Simulation summary

Within harmonic transition-state theory on optB88-vdW//rev-vdW-DF2, the reaction Al(C2H5)2(CH3O)* → Al(C2H5)(CH3O)* + C2H5* on Al-terminated D0₂₃-ZrAl3(110) (remark: the same calculation in rev-vdW-DF2 missed its lab check on barriers) is found to have a lg(k_fwd/s⁻¹) at 200 °C of 11.6, a lg(k_fwd/s⁻¹) at 300 °C of 11.8, a lg(k_fwd/s⁻¹) at 400 °C of 11.8, a log10 of the reverse rate constant in s⁻¹ at 300 °C, per site at unit coverages of 9.2 and a log10 of the reaction probability per gas-surface collision at 300 °C of 0.0.

Within HSE06, interstitial Ru in Al7BN8 (Cm) (an ordered alloy) is found to have a nearest-neighbour distance d_NN of Ru (neighbour: N), charge +3 of 1.99 Å, a nearest-neighbour distance d_NN of Ru (neighbour: N), charge +2 of 2.10 Å, a nearest-neighbour distance d_NN of Ru (neighbour: B), charge 0 of 1.81 Å, a nearest-neighbour distance d_NN of Ru (neighbour: B), charge -1 of 1.83 Å and a nearest-neighbour distance d_NN of Ru (neighbour: B), charge -2 of 1.86 Å.

Within LC-ωPBE-D3(BJ)/SMD//B3LYP-D4, the aqueous cleavage of the Si-O bond of Si(OH)3-OC(O)CH3 (a cluster model of deposited SiO2) by H3PO4 (3 further explicit waters, etchant at 1 mol/L, associative path) (remark: this method missed its lab check) is found to have a ΔG(separated reactants → reactant complex) at 25 °C of 12.6 kJ/mol, a ΔG_TS1 relative to the sum of the isolated reactants (Si–O bond making, T = 25 °C) of 39.5 kJ/mol, a ΔG(separated reactants → intermediate adduct) at 25 °C of 21.7 kJ/mol and a Gibbs free energy of the product complex relative to the separated reactants at 25 °C of -13.1 kJ/mol.

Within r2SCAN molecular dynamics, one impact of a neutral 25 eV Xe atom on (2×1)-reconstructed Si0.5Ge0.5(100) surface with every dimer atom capped by a single Cl (incident along the normal, aimed at a point 0.1 Å from the highest Si atom, on a line that passes 0.64 Å from Cl 1.9 Å above the top and 0.10 Å from Si at the top, slab at 0 K, at the moment of the greatest force on the projectile) (remark: one trajectory, not a mean) is found to have a total force on the impinging particle of 17.0 eV/Å, a projectile–Cl nearest-neighbor distance of 2.11 Å, a projectile depth below the topmost host atom (negative if above) of -3.53 Å and an instantaneous projectile kinetic energy of 14.33 eV.

Within r2SCAN+rVV10, Zr(NMe2)4 (TDMAZ) adsorbed on the pristine Pt(111) surface (coverage 0.94 per nm², intact) is found to have a net Bader charge of the adsorbate of 0.64 e and a ΔΦ of -1.87 eV.

an extra Si atom in amorphous Ru80P20 (relaxed from the largest voids, mean over sites) was studied in RPBE on r2SCAN geometries (remark: not checked against measurements; a learned potential made the glass; some hops end in hardly any well; other atoms move most in some hops), where its E_sol at the saddle point of the easiest hop, referenced to bulk Si equals 0.18 eV.

N/TaC(100) (single adatom, bare surface) was studied in transition-state theory on rev-vdW-DF2 with r2SCAN+rVV10's prefactor (remark: the same calculation in r2SCAN+rVV10 missed its lab check on barriers), where its hop frequency per pathway in the easiest direction at 25 °C equals 4.3e-10 s⁻¹, its hop frequency per pathway in the easiest direction at 100 °C equals 1.4e-05 s⁻¹, its hop frequency per pathway in the easiest direction at 250 °C equals 2.1 s⁻¹ and its hop frequency per pathway in the easiest direction at 400 °C equals 1600 s⁻¹.

Within r2SCAN, an Ni atom dissolved interstitially in amorphous GeO2 (charge +2, mean over cells) (remark: a learned potential made the glass) is found to have a Bader atomic charge of Ni at the migration starting point of 1.35 e, a net spin moment at the start of migration of 2 μB, a NN distance of Ni (initial state, IS, of the migration path) of 1.98 Å and a host strain energy at the start of the migration path of 1.87 eV.

Within rev-vdW-DF2//r2SCAN+rVV10, the ligand transfer F* + GaCl3 → Cl* + GaFCl2, which hands Cl to a top Ga atom (originally bonded to 3 F and 2 O) on β-Ga2O3(010) slab with a fluorinated surface holding 11.6 F per nm² (1.37 nm² cell) (remark: not checked against measurements; the surface is metastable, as it has a lower form) is found to have an energy of the most strongly bound state found relative to the separated reactants of -1.70 eV.

Within ωB97X-D3(BJ), gaseous TeH(hmds) (name: (bis(trimethylsilyl)amido)hydridotellurium) is found to have a Hirshfeld charge q(Te) of 0.19 e, a Hirshfeld atomic charge of the terminal H on the Te centre of -0.01 e and a Hirshfeld fragment charge, hmds of -0.17 e.

Within r2SCAN+rVV10, the reaction Hf* + F* + CH3OH(g) → Hf(OCH3)* + HF(g) at a top Hf atom (originally bonded to 6 F; already out on the surface, 6.3 Å from its lattice site) on fluorinated monoclinic HfO2(-111), with 18.3 F per nm² (in a rebuilt form of the surface, 1.31 nm² cell) (remark: not checked against measurements; includes a rearrangement of the surface; the surface has many rebuilt forms, and lower ones may exist; the surface is metastable, as it has a lower form) is found to have a reaction energy of the ligand's uptake of 0.01 eV.

Within harmonic transition-state theory on optB88-vdW//rev-vdW-DF2, SiI3CH2CHCH2* → CH2CHCH2* + SiI3* on the Ni/Si-terminated NiSi(010) surface (b < a < c) (remark: the same calculation in rev-vdW-DF2 missed its lab check on barriers; an adsorbate has partly split; only an estimate, as no saddle converged) is found to have a log10 of the reverse rate constant in s⁻¹ at 300 °C, per site at unit coverages of 0.4.